Simulation summary

| formula | system | method | remark | result |
|---|---|---|---|---|
| bond scission of adsorbed SiI2OH that gives SiI2* and OH* on Si-terminated MoSi2(112) with the tetragonal crystal structure | - | rev-vdW-DF2 | not checked against measurements; a pose with a barely broken bond is lower | reaction energy with each species adsorbed separately -0.18 eV |
| CHNH_ad → CNH_ad + H_ad on TiSi2(021) (C49 phase, Si termination, axes b > c > a) | - | optB88-vdW//rev-vdW-DF2 | not checked against measurements | reaction energy with each species adsorbed separately 0.29 eV |
| layered hexagonal (held flat) AlN with Zn on 8.33% of the cation sites and Zr on 8.33% of the cation sites | stress-free, one quasi-random Al40Zn4Zr4N48 cell | LDA | not checked against measurements | total energy relative to the wurtzite structure 153.4 meV per formula unit |
| gas-phase dissociative electron attachment e⁻ + Cu(nacnac)(CO) → Cu(CO)⁻ (as loosely held pieces) + nacnac | nacnac: N,N'-dimethyl-2,4-pentanediiminato | PBE0-D3(BJ)//ωB97X-D3(BJ) | not checked against measurements; a ground state's spin is unsure | thermodynamic threshold (T = 0 K) 3.66 eV |